DFT results

According to r2SCAN meta-GGA, substitutional Al on the Ir site at the Σ3 (111)[1-10] symmetric tilt grain boundary of CsCl-type IrAl (substituting on the most open Ir site, one antisite atom per 0.62 nm²) (remark: not checked against measurements) has a segregation energy relative to a substitutional site in bulk IrAl (negative = favorable segregation) of -1.78 eV.